{"compound": "fergusonite terbium orthotantalate", "system": "Tbᵢ", "method": "r²SCAN with HSE06 band edges", "remark": "further charges may be stable", "number of unpaired spins in the +3 charge state (4f electrons not counted)": 0.00, "number of unpaired spins in the +2 charge state (4f electrons not counted)": 1, "number of unpaired spins in the +1 charge state (4f electrons not counted)": 0.00, "number of unpaired spins in the 0 charge state (4f electrons not counted)": 1}
{"compound": "NdBi2O4I", "space_group": "P4/mmm", "system": "Co on Nd's site", "method": "r²SCAN with HSE06 band edges", "remark": "further charges may be stable", "number of unpaired spins in the +1 charge state (4f electrons not counted)": 3, "number of unpaired spins in the 0 charge state (4f electrons not counted)": 4, "number of unpaired spins in the -1 charge state (4f electrons not counted)": 3}
{"compound": "neodymium(III) iodate", "space_group": "P2₁/c, monoclinic", "system": "V_Nd", "method": "r²SCAN with HSE06 band edges", "remark": "further charges may be stable", "number of unpaired spins in the +3 charge state (4f electrons not counted)": 0.00, "number of unpaired spins in the +1 charge state (4f electrons not counted)": 2, "number of unpaired spins in the -3 charge state (4f electrons not counted)": 0.00}
{"compound": "bixbyite Dy2O3", "system": "B on Dy's site, site 8a at 0 0 0", "method": "r²SCAN with HSE06 band edges", "number of unpaired spins in the +4 charge state (4f electrons not counted)": 0.00, "number of unpaired spins in the +1 charge state (4f electrons not counted)": 1, "number of unpaired spins in the 0 charge state (4f electrons not counted)": 0.00, "number of unpaired spins in the -1 charge state (4f electrons not counted)": 1}
{"compound": "PrNaTe₂", "space_group": "Fd3̄m, cubic", "system": "Prᵢ", "method": "r²SCAN+rVV10 with HSE06 band edges", "remark": "further charges may be stable", "number of unpaired spins in the +2 charge state (4f electrons not counted)": 1, "number of unpaired spins in the +1 charge state (4f electrons not counted)": 2}
{"compound": "neodymium sulfate hydroxide", "space_group": "P2₁/c, monoclinic", "system": "V_Nd", "method": "r²SCAN with HSE06 band edges", "number of unpaired spins in the +2 charge state (4f electrons not counted)": 1, "number of unpaired spins in the +1 charge state (4f electrons not counted)": 0.00, "number of unpaired spins in the 0 charge state (4f electrons not counted)": 1, "number of unpaired spins in the -1 charge state (4f electrons not counted)": 0.00, "number of unpaired spins in the -3 charge state (4f electrons not counted)": 0.00}
{"compound": "LiZn(CO3)(OH)", "space_group": "Pmn21", "system": "Er on Li's site", "method": "r²SCAN with HSE06 band edges", "remark": "further charges may be stable", "number of unpaired spins in the +2 charge state (4f electrons not counted)": 0.00, "number of unpaired spins in the +1 charge state (4f electrons not counted)": 1, "number of unpaired spins in the 0 charge state (4f electrons not counted)": 0.00}
{"compound": "NbAlBaO₅", "space_group": "C2/c, monoclinic", "system": "Er_Ba", "method": "r²SCAN with HSE06 band edges", "remark": "further charges may be stable", "number of unpaired spins in the +1 charge state (4f electrons not counted)": 0.00, "number of unpaired spins in the 0 charge state (4f electrons not counted)": 1}
{"compound": "Hf₂ON₂", "space_group": "I4/mmm, tetragonal", "system": "Sm_Hf", "method": "r²SCAN with HSE06 band edges", "remark": "further charges may be stable", "number of unpaired spins in the 0 charge state (4f electrons not counted)": 1, "number of unpaired spins in the -1 charge state (4f electrons not counted)": 0.00}
{"compound": "In₆TeO₁₂", "space_group": "R3̄, rhombohedral", "system": "Gd_In", "method": "r²SCAN with HSE06 band edges", "number of unpaired spins in the +1 charge state (4f electrons not counted)": 1, "number of unpaired spins in the 0 charge state (4f electrons not counted)": 0.00}
{"compound": "TmCsS₂", "space_group": "R3̄m, rhombohedral", "system": "Tm_Cs", "method": "r²SCAN+rVV10 with HSE06 band edges", "remark": "further charges may be stable", "number of unpaired spins in the +2 charge state (4f electrons not counted)": 0.00, "number of unpaired spins in the +1 charge state (4f electrons not counted)": 1}
{"compound": "WBa₂O₃F₄", "space_group": "Cc, monoclinic", "system": "Pm_Ba, site 4a at 0 0.12 0", "method": "r²SCAN with HSE06 band edges", "remark": "further charges may be stable", "number of unpaired spins in the +1 charge state (4f electrons not counted)": 0.00, "number of unpaired spins in the 0 charge state (4f electrons not counted)": 1}